DFT results

Q: What does RPBE give for Mn-decorated Σ11 (113)[11̄0] STGB of FCC Ir (1.17 solute atoms per nm²) (remark: the same calculation in r2SCAN missed its lab check)?
A: The segregation energy at the most favorable segregation site, referenced to the lowest-energy bulk Ir site (negative means segregation is favorable) is -0.07 eV.

Q: What does optB88-vdW//r2SCAN+rVV10 give for a full inhibitor layer of acetone (bound by acetone → C3H5O* + ½ H2) on bare (110) face of molybdenum (1.54 nm² cell, 4.6 molecules per nm²) (remark: r2SCAN+rVV10 missed its lab check on layers' densities and losses)?
A: The mean ΔE_r per molecule is -1.56 eV and the adsorption reaction energy of the weakest-bound molecule in the layer (negative = exothermic) is -1.15 eV.

Task: estimate the DD-RSH-CAM result for the As_Ga defect in alpha-Ga₂O₃.
Answer: nearest-neighbour As–O distance, charge state +2 1.79 Å, displacement of As from the lattice site in charge state +2 0.14 Å, nearest-neighbour As–O distance, charge state 0 2.04 Å and displacement of As from the lattice site in charge state 0 0.04 Å

Task: estimate the transition-state theory on r2SCAN+rVV10 (no better than guessing on published processes) result for the initial uptake of MoCl5 after the inhibitor (dimethylamino)trimethylsilane (100 Pa; a full layer wherever it stays) on H/Si(100)-(2×1) (1 H per dimer atom) vs a-SiO₂ (OH density 4.1 nm⁻²) (precursor at 10 Pa) (remark: this method missed its lab check on sticking probabilities; first steps on ideal surfaces, not a film's selectivity; one patch of a glass that a learned potential made; the slab has a lower form; this approach missed its lab check on selectivity).
Answer: log10(uptake rate on H-terminated Si / uptake rate on SiO₂) at 250 °C 11.3

Q: What does CCSD(T)//ωB97X-D3(BJ) give for the gas-phase dissociative electron attachment e⁻ + SiH(NH2)3 → Si(NH2)3⁻ + H (remark: not checked against measurements)?
A: The thermochemical onset at 0 K is 3.27 eV.

Q: What does harmonic transition-state theory on optB88-vdW//rev-vdW-DF2 give for dissociation of adsorbed HN(CH₃)₂ into adsorbed N(CH₃)₂ and an adsorbed H atom on Si-terminated PtSi(011) (axes b < a < c) (remark: the same calculation in rev-vdW-DF2 missed its lab check on barriers)?
A: The log₁₀ of the forward rate constant k_f (s⁻¹) at 200 °C is 5.2, the log₁₀ of the forward rate constant k_f (s⁻¹) at 300 °C is 6.6, the log₁₀ of the forward rate constant k_f (s⁻¹) at 400 °C is 7.6, the log10 of the reverse reaction rate per site in s⁻¹ at unit coverages and 300 °C is 0.7 and the reactive sticking coefficient at 300 °C (log10) is 0.0.

Q: What does PBE0-D3(BJ)//ωB97X-D3(BJ) give for ion-pair dissociation of gaseous PH into P⁺ and H⁻ by electron impact (remark: not checked against measurements)?
A: The thermochemical onset at 0 K is 12.99 eV.

Task: estimate the HSE result for trivalent Si center back-bonded to two Si atoms and one O atom near the Si(001)/HfO₂ interface (0.6 Å into the Si from interface 2, the lower (001) face of Si against HfO2, total charge 0, reaction: Si-H → bare Si + H in a nearby bond) (remark: one path at one site in one model; this method missed its lab check).
Answer: E_TS − E_IS 2.67 eV, E_a,rev 0.51 eV and ΔE = E_final − E_initial 2.16 eV

Q: What does PBEsol ΔSCF on r2SCAN+rVV10 geometries give for a Mo atom (bonded to 6 F, and to O of the surface) of intact adsorbed MoF6 on amorphous InGaZnO₄ surface at a coverage of 6.9 OH per nm² (coverage 0.86 per nm²) (remark: its lab check passed, but had no case like this; one small patch, and a learned potential made the glass; the surface is metastable, as it has a lower form; its calibration, in a metal, may not carry over; at best metastable, as a reacted form is lower; a bond of the surface opens; less sure, as electrons probably drifted into a level that the hole pulls down; functionals disagree widely; less sure for a transition metal in a compound)?
A: The Mo 3d5/2 core ionization energy (relative to the vacuum level of the surface with no adsorbate, calibrated using one experimental peak) is 238.20 eV.

Task: estimate the HSE06 on r2SCAN geometries result for an interstitial Sr atom in OSG (SiCOH) with two methyl groups per three Si atoms (charge +2, mean over cells) (remark: not checked against measurements; the glass is a bond-switching model).
Answer: migration barrier over 10 Å from the lowest-energy site 1.58 eV

Task: estimate the harmonic transition-state theory on rev-vdW-DF2 result for the formation of Ni(TMEDA)Cl* and AlCl₃* from Ni(TMEDA)Cl₂* and AlCl₂* over Al/Ni-terminated NiAl(110) (tmeda: tetramethylethylenediamine) (remark: this method missed its lab check on barriers; the saddle is only one stage's, and another may be higher; a lower minimum lies just before the saddle; DFT didn't follow the whole path).
Answer: log10 of the forward rate coefficient in s⁻¹ per surface site at 200 °C, for unit coverages of the reactants 9.6, log10 of the forward rate coefficient in s⁻¹ per surface site at 300 °C, for unit coverages of the reactants 10.1 and log10 of the forward rate coefficient in s⁻¹ per surface site at 400 °C, for unit coverages of the reactants 10.4

Q: What does r²SCAN give for an In atom (bonded to 5 O; to 6 O without the defect; 2.35 Å from the defect) at an O vacancy (charge 0; the missing O was bonded to 3 In; nearest metals In at 1.4 Å, In at 2.1 Å, In at 2.4 Å, In at 3.3 Å and In at 3.3 Å) in amorphous oxide of In and Zn in the atomic ratio 2:1 (remark: such values missed their lab check, which had only other elements; a learned potential made the glass; the sign means little, as η is near 1)?
A: The ¹¹⁵In quadrupolar coupling constant C_Q is 185 MHz and the asymmetry parameter of the nuclear quadrupole interaction is 0.98.

Task: estimate the HSE06 ΔSCF on r2SCAN+rVV10 geometries result for an F atom (bonded to Ta; accepting an H bond from O; one of 5 alike) of intact adsorbed TaF5 on hydroxylated α-Al2O3(0001), with 15.3 bridging OH per nm² (coverage 0.73 per nm²) (remark: its lab check passed, but had no case like this; a bond of the surface opens).
Answer: F 1s core ionization energy (relative to the vacuum level of the surface with no adsorbate, calibrated using one experimental peak) 690.19 eV

Q: What does ωB97M-V//ωB97X-D3(BJ) give for dissociative electron capture by gaseous HfH₂Cl to give HfHCl + H⁻ (remark: not checked against measurements; spin-contaminated)?
A: The thermochemical onset at 0 K is 2.33 eV.

Q: What does harmonic transition-state theory on RPBE//rev-vdW-DF2 give for the reaction Ni(iPr-dad)2* → Ni(CH3CH(CH3)NCHCHNC(CH3)CH3)(iPr-dad)* + H* on Ni/Si-terminated NiSi(111) precovered with 13.0 Si per nm² (1.54 nm² cell, iPr-dad: 1,4-diisopropyl-1,4-diazabutadiene) (remark: the search may have missed a lower arrangement of the layer; the reactant is unbound in this method, so this means little)?
A: The log₁₀ of the forward rate constant k_f (s⁻¹) at 200 °C is 3.2, the log₁₀ of the forward rate constant k_f (s⁻¹) at 300 °C is 4.7 and the log₁₀ of the forward rate constant k_f (s⁻¹) at 400 °C is 5.7.

Task: estimate the transition-state theory on r2SCAN+rVV10 result for the reaction RuCpEt(CO)2 → Ru(C5H5)Et(CO)* + CO (RuCpEt(CO)2 = dicarbonyl(cyclopentadienyl)(ethyl)ruthenium) at a full inhibitor layer of (dimethylamino)trimethylsilane (bound by SiMe3(NMe2) + H* → SiC3H9* + C2H7N; 0.7 per nm²) on methyl-terminated amorphous SiO₂ with residual OH (2.8 Si-CH₃ and 1.4 OH per nm²), a model of SiOCH (1.45 nm² cell, gas at 10 Pa) (remark: not checked against measurements; an unconfirmed saddle; one patch of a glass that a learned potential made; the slab may have a lower form; with estimated vibrations).
Answer: log10 of the prefactor of the reaction from the adsorbed state in s⁻¹ at 250 °C 12.4 and log10 of the forward rate constant from the adsorbed state (s⁻¹) at 250 °C -10.1